Simulation summary

An O atom (of a hydroxyl; neighbours In at 2.12 Å (which has 5 O), In at 2.28 Å (6 O), In at 2.30 Å (6 O); H at 0.987 Å; 0.99 Å from the defect) at interstitial H (charge +1; as a hydroxyl; nearest metals In at 2.4 Å, Ga at 2.7 Å, In at 2.7 Å, In at 2.8 Å and In at 2.9 Å) in In-Ga-O in the amorphous phase (In:Ga at. ratio 3:1) was studied in LAK with a full core hole on r²SCAN geometries (remark: such values missed their lab check; a learned potential made the glass), where its chemical shift of the O K absorption edge onset vs. the same atom with the defect absent equals 2.52 eV and its O K-edge absorption centroid shift relative to the same atom without the defect equals 0.92 eV.
Within LAK with a full core hole on r²SCAN geometries, the O atom (of those within 4 Å) whose 1s level changes most at an O vacancy (charge +2) in amorphous In-Ga-Zn oxide (In:Ga:Zn = 1:1:4) (remark: such values missed their lab check; a learned potential made the glass; some sites include a lasting rearrangement of the glass) is found to have a shift in the O K-edge absorption threshold from that of the same atom with no defect, average of 16 sites of -0.22 eV, a shift of the O K-edge absorption threshold with respect to the same atom in the absence of the defect, minimum across 16 sites of -1.04 eV, an O K-edge absorption onset shift relative to the same atom without the defect, maximum over 16 sites of 0.52 eV, a 1σ spread in the O K-edge onset shift across 16 sites of 0.45 eV, a shift of the onset of the O K-edge absorption (relative to the same atom without the defect, mean over the 4 sites where it's bonded to 1 In, 1 Ga and 1 Zn) of -0.36 eV and a shift of the onset of the O K-edge absorption (relative to the same atom without the defect, mean over the 3 sites where it's bonded to 4 Zn) of -0.15 eV.
An O atom (of a hydroxyl; neighbours Zn at 2.03 Å (which has 4 O), Zn at 2.08 Å (4 O), In at 2.28 Å (6 O); H at 0.996 Å; 1.0 Å from the defect) at interstitial H (charge +1; as a hydroxyl; nearest metals Zn at 2.3 Å, Zn at 2.6 Å, In at 2.6 Å, In at 2.6 Å and Ga at 2.8 Å) in a-In–Ga–Zn–O with cation ratio In:Ga:Zn = 5:1:3 was studied in r²SCAN with a full core hole (remark: such values missed their lab check; a learned potential made the glass), where its chemical shift of the O K absorption edge onset vs. the same atom with the defect absent equals 2.25 eV and its O K-edge absorption centroid shift relative to the same atom without the defect equals 1.13 eV.
Within LAK with a full core hole on r²SCAN geometries, an O atom (of a hydroxyl; neighbours Zn at 1.98 Å (which has 4 O), In at 2.20 Å (6 O), In at 2.46 Å (6 O); H at 0.980 Å; 0.98 Å from the defect) at interstitial H (charge +1; as a hydroxyl; nearest metals Zn at 2.4 Å, In at 2.7 Å, In at 2.9 Å, Zn at 2.9 Å and In at 2.9 Å) in amorphous form of InGaZnO4 (remark: such values missed their lab check; a learned potential made the glass; includes a lasting rearrangement of the glass) is found to have a chemical shift of the O K absorption edge onset vs. the same atom with the defect absent of 1.72 eV and an O K-edge absorption centroid shift relative to the same atom without the defect of 0.77 eV.
An O atom (neighbours Ga at 1.86 Å (which has 4 O), Ga at 1.86 Å (4 O), Zn at 2.06 Å (4 O); 2.3 Å from the defect) at an O vacancy (charge +2; the missing O was bonded to 1 In, 1 Ga and 1 Zn; nearest metals Ga at 2.3 Å, Zn at 2.4 Å, In at 2.5 Å, Ga at 2.7 Å and Zn at 3.2 Å) in a-In–Ga–Zn–O with cation ratio In:Ga:Zn = 1:3:6 was studied in r²SCAN with a full core hole (remark: such values missed their lab check; a learned potential made the glass), where its chemical shift of the O K absorption edge onset vs. the same atom with the defect absent equals 0.35 eV and its O K-edge absorption centroid shift relative to the same atom without the defect equals 0.15 eV.
Within LAK with a full core hole on r²SCAN geometries, an O atom (neighbours Ga at 1.91 Å (which has 5 O), Zn at 2.08 Å (4 O), Zn at 2.09 Å (4 O), In at 2.21 Å (6 O); 2.25 Å from the defect) at an O vacancy (charge +2; the missing O was bonded to 1 In, 1 Ga and 2 Zn; nearest metals Zn at 1.7 Å, In at 2.3 Å, Ga at 2.5 Å, Zn at 3.1 Å and Zn at 3.3 Å) in a-In–Ga–Zn–O with cation ratio In:Ga:Zn = 1:1:2 (remark: such values missed their lab check; a learned potential made the glass; includes a lasting rearrangement of the glass) is found to have a chemical shift of the O K absorption edge onset vs. the same atom with the defect absent of 0.01 eV and an O K-edge absorption centroid shift relative to the same atom without the defect of -0.17 eV.
An O atom (of a hydroxyl; neighbours In at 2.14 Å (which has 5 O), In at 2.20 Å (6 O), Zn at 2.47 Å (5 O); H at 0.994 Å; 0.99 Å from the defect) at interstitial H (charge +1; as a hydroxyl; nearest metals In at 2.5 Å, In at 2.7 Å, In at 2.7 Å, Zn at 2.8 Å and Zn at 3.0 Å) in amorphous In-Ga-Zn oxide (In:Ga:Zn = 5:1:6) was studied in r²SCAN with half a core hole (remark: such values missed their lab check; a learned potential made the glass), where its chemical shift of the O K absorption edge onset vs. the same atom with the defect absent equals 1.79 eV and its O K-edge absorption centroid shift relative to the same atom without the defect equals 1.86 eV.
Within r²SCAN with a full core hole, an O atom (of a hydroxyl; neighbours Zn at 2.02 Å (which has 4 O), Zn at 2.05 Å (4 O), In at 2.30 Å (6 O); H at 0.993 Å; 0.99 Å from the defect) at interstitial H (charge +1; as a hydroxyl; nearest metals Zn at 2.3 Å, Zn at 2.4 Å, In at 2.7 Å, In at 2.8 Å and Ga at 2.9 Å) in a-In–Ga–Zn–O with cation ratio In:Ga:Zn = 4:2:3 (remark: such values missed their lab check; a learned potential made the glass; the structure isn't a minimum in HSE06; includes a lasting rearrangement of the glass) is found to have a chemical shift of the O K absorption edge onset vs. the same atom with the defect absent of 1.64 eV and an O K-edge absorption centroid shift relative to the same atom without the defect of 1.04 eV.
Within LAK with a full core hole on r²SCAN geometries, an O atom (of a hydroxyl; neighbours Ga at 1.86 Å (which has 5 O), Ga at 1.95 Å (5 O); H at 0.970 Å; 0.97 Å from the defect) at interstitial H (charge +1; as a hydroxyl; nearest metals Ga at 2.3 Å, Ga at 2.3 Å, Ga at 2.8 Å, Ga at 2.8 Å and Ga at 3.2 Å) in amorphous Ga2O3 (remark: such values missed their lab check; a learned potential made the glass) is found to have a chemical shift of the O K absorption edge onset vs. the same atom with the defect absent of 2.65 eV and an O K-edge absorption centroid shift relative to the same atom without the defect of 0.99 eV.
Within r²SCAN with a full core hole, an O atom (neighbours Zn at 1.99 Å (which has 4 O), In at 2.14 Å (5 O), In at 2.30 Å (5 O), In at 2.39 Å (4 O); 2.97 Å from the defect) at an O vacancy (charge 0; the missing O was bonded to 3 In and 1 Zn; nearest metals Zn at 1.5 Å, In at 2.0 Å, In at 2.4 Å, In at 2.7 Å and In at 3.4 Å) in a-In–Ga–Zn–O with cation ratio In:Ga:Zn = 3:1:2 (remark: such values missed their lab check; a learned potential made the glass; includes a lasting rearrangement of the glass) is found to have a chemical shift of the O K absorption edge onset vs. the same atom with the defect absent of -0.21 eV and an O K-edge absorption centroid shift relative to the same atom without the defect of -0.28 eV.
Within LAK with a full core hole on r²SCAN geometries, an O atom (neighbours Ga at 1.82 Å (which has 4 O), Zn at 1.88 Å (4 O), Zn at 2.01 Å (4 O), Ga at 2.22 Å (5 O); 3.53 Å from the defect) at an O vacancy (charge +2; the missing O was bonded to 2 In and 2 Zn; nearest metals Zn at 1.8 Å, Zn at 2.1 Å, In at 2.3 Å, In at 2.7 Å and Ga at 3.3 Å) in a-In–Ga–Zn–O with cation ratio In:Ga:Zn = 2:1:1 (remark: such values missed their lab check; a learned potential made the glass; includes a lasting rearrangement of the glass) is found to have a chemical shift of the O K absorption edge onset vs. the same atom with the defect absent of 0.22 eV and an O K-edge absorption centroid shift relative to the same atom without the defect of 0.56 eV.
Within r²SCAN with a full core hole, an O atom (neighbours Zn at 1.93 Å (which has 4 O), Zn at 1.94 Å (4 O), Zn at 1.97 Å (4 O), Zn at 1.97 Å (4 O); 2.82 Å from the defect) at an O vacancy (charge 0; the missing O was bonded to 1 In and 3 Zn; nearest metals Zn at 1.7 Å, In at 1.9 Å, Zn at 2.1 Å, Zn at 2.4 Å and Zn at 3.2 Å) in In-Zn-O in the amorphous phase (In:Zn at. ratio 1:3) (remark: such values missed their lab check; a learned potential made the glass; it may ionize in a larger cell) is found to have a chemical shift of the O K absorption edge onset vs. the same atom with the defect absent of -0.10 eV and an O K-edge absorption centroid shift relative to the same atom without the defect of 0.08 eV.
Within LAK with a full core hole on r²SCAN geometries, an O atom (neighbours In at 2.06 Å (which has 4 O), In at 2.20 Å (6 O), In at 2.20 Å (6 O), In at 2.42 Å (5 O); 2.83 Å from the defect) at an O vacancy (charge 0; the missing O was bonded to 2 In and 1 Ga; nearest metals Ga at 1.8 Å, In at 2.1 Å, In at 2.6 Å, In at 3.1 Å and In at 3.2 Å) in amorphous In-Ga-Zn oxide (In:Ga:Zn = 10:1:1) (remark: such values missed their lab check; a learned potential made the glass; it may ionize in a larger cell) is found to have a chemical shift of the O K absorption edge onset vs. the same atom with the defect absent of -0.60 eV and an O K-edge absorption centroid shift relative to the same atom without the defect of 0.08 eV.
Within r²SCAN with half a core hole, an O atom (neighbours Ga at 1.86 Å (which has 4 O), Zn at 2.03 Å (4 O), Zn at 2.07 Å (4 O), In at 2.30 Å (4 O); 2.62 Å from the defect) at an O vacancy (charge 0; the missing O was bonded to 1 In, 1 Ga and 2 Zn; nearest metals Ga at 1.6 Å, In at 1.7 Å, Zn at 2.4 Å, Zn at 2.5 Å and Zn at 3.5 Å) in a-In–Ga–Zn–O with cation ratio In:Ga:Zn = 4:1:1 (remark: such values missed their lab check; a learned potential made the glass) is found to have a chemical shift of the O K absorption edge onset vs. the same atom with the defect absent of -0.15 eV and an O K-edge absorption centroid shift relative to the same atom without the defect of 0.07 eV.
An O atom (neighbours Ga at 1.88 Å (which has 4 O), Zn at 2.17 Å (4 O), In at 2.20 Å (6 O), In at 2.23 Å (5 O); 2.69 Å from the defect) at an O vacancy (charge +2; the missing O was bonded to 3 In and 1 Ga; nearest metals Ga at 2.1 Å, In at 2.5 Å, In at 2.5 Å, In at 2.7 Å and In at 3.3 Å) in amorphous In-Ga-Zn oxide (In:Ga:Zn = 3:1:1) was studied in r²SCAN with a full core hole (remark: such values missed their lab check; a learned potential made the glass), where its chemical shift of the O K absorption edge onset vs. the same atom with the defect absent equals -0.43 eV and its O K-edge absorption centroid shift relative to the same atom without the defect equals -0.06 eV.
An O atom (neighbours Ga at 1.79 Å (which has 4 O), Ga at 1.88 Å (3 O), Zn at 2.03 Å (6 O); 2.68 Å from the defect) at an O vacancy (charge 0; the missing O was bonded to 1 In and 2 Ga; nearest metals Ga at 1.2 Å, In at 1.9 Å, Ga at 2.1 Å, Ga at 3.3 Å and Zn at 3.4 Å) in amorphous In-Ga-Zn oxide (In:Ga:Zn = 2:1:2) was studied in LAK with a full core hole on r²SCAN geometries (remark: such values missed their lab check; a learned potential made the glass; it may ionize in a larger cell), where its chemical shift of the O K absorption edge onset vs. the same atom with the defect absent equals -0.55 eV and its O K-edge absorption centroid shift relative to the same atom without the defect equals 0.08 eV.
Within r²SCAN with half a core hole, an O atom (neighbours Zn at 1.92 Å (which has 4 O), Zn at 2.02 Å (4 O), In at 2.13 Å (6 O), Zn at 2.45 Å (5 O); 2.28 Å from the defect) at an O vacancy (charge 0; the missing O was bonded to 1 In and 3 Zn; nearest metals In at 1.5 Å, Zn at 1.7 Å, Zn at 2.4 Å, Zn at 2.4 Å and In at 3.4 Å) in In-Zn-O in the amorphous phase (In:Zn at. ratio 1:1) (remark: such values missed their lab check; a learned potential made the glass) is found to have a chemical shift of the O K absorption edge onset vs. the same atom with the defect absent of -0.01 eV and an O K-edge absorption centroid shift relative to the same atom without the defect of -0.38 eV.
Within r²SCAN with half a core hole, an O atom (neighbours In at 2.01 Å (which has 5 O), In at 2.06 Å (5 O), In at 2.12 Å (6 O); 2.94 Å from the defect) at an O vacancy (charge +2; the missing O was bonded to 4 In; nearest metals In at 2.5 Å, In at 2.6 Å, In at 2.6 Å, In at 2.8 Å and In at 3.3 Å) in amorphous form of In2O3 (remark: such values missed their lab check; a learned potential made the glass) is found to have a chemical shift of the O K absorption edge onset vs. the same atom with the defect absent of -0.07 eV and an O K-edge absorption centroid shift relative to the same atom without the defect of 0.26 eV.
Within r²SCAN with a full core hole, an O atom (neighbours Ga at 1.83 Å (which has 4 O), Zn at 1.92 Å (4 O), Zn at 1.92 Å (4 O); 3.5 Å from the defect) at an O vacancy (charge 0; the missing O was bonded to 2 In and 1 Ga; nearest metals Ga at 1.6 Å, In at 1.7 Å, In at 2.2 Å, Zn at 2.7 Å and Ga at 2.7 Å) in amorphous In-Ga-Zn oxide (In:Ga:Zn = 1:3:2) (remark: such values missed their lab check; a learned potential made the glass) is found to have a chemical shift of the O K absorption edge onset vs. the same atom with the defect absent of 0.05 eV and an O K-edge absorption centroid shift relative to the same atom without the defect of 0.40 eV.
An O atom (of a hydroxyl; neighbours Ga at 1.91 Å (which has 5 O), Zn at 2.08 Å (5 O); H at 0.971 Å; 0.97 Å from the defect) at interstitial H (charge +1; as a hydroxyl; nearest metals Ga at 2.4 Å, Zn at 2.5 Å, Ga at 2.5 Å, Ga at 2.8 Å and In at 2.9 Å) in amorphous In-Ga-Zn oxide (In:Ga:Zn = 2:2:1) was studied in r²SCAN with half a core hole (remark: such values missed their lab check; a learned potential made the glass; includes a lasting rearrangement of the glass), where its chemical shift of the O K absorption edge onset vs. the same atom with the defect absent equals 2.91 eV and its O K-edge absorption centroid shift relative to the same atom without the defect equals 1.27 eV.
Within r²SCAN with a full core hole, the O atom (of those within 4 Å) whose 1s level changes most at an O vacancy (charge +2) in amorphous In-Ga oxide (In:Ga = 1:1) (remark: such values missed their lab check; a learned potential made the glass; some sites include a lasting rearrangement of the glass) is found to have a shift in the O K-edge absorption threshold from that of the same atom with no defect, average of 16 sites of -0.16 eV, a shift of the O K-edge absorption threshold with respect to the same atom in the absence of the defect, minimum across 16 sites of -1.06 eV, an O K-edge absorption onset shift relative to the same atom without the defect, maximum over 16 sites of 0.39 eV, a 1σ spread in the O K-edge onset shift across 16 sites of 0.39 eV, a site-averaged O K-edge onset shift ΔE_onset for O bonded to 2 In and 1 Ga (4 sites, relative to the same atom in the defect-free cell) of -0.43 eV and a site-averaged O K-edge onset shift ΔE_onset for O bonded to 1 In and 2 Ga (6 sites, relative to the same atom in the defect-free cell) of -0.18 eV.